Simulation summary

crystal  case  theory  remark  lower bound on the imaginary frequency of the transition state [cm⁻¹]
SiO2 (amorphous, OH surface density 4.1/nm²)  etch step (*O)SiF3 + HCl(g) + NH3(g) → *OH + NH3(g) + SiClF3(g) (HCl breaking the last Si-O back bond, with NH3 as the proton's relay; once the site has reacted with 2 HF), initial coordination shell of the reacting Si: 3 F at 1.56, 1.57 and 1.57 Å plus 1 O at 1.60 Å, scissile bond 1.60 Å, supercell area 1.45 nm²  r²SCAN+rVV10  one patch of a glass that a learned potential made; one site of one small amorphous model; the saddle covers only a later part of the step; the surface is metastable, as it has a lower form; so low a frequency is only rough  24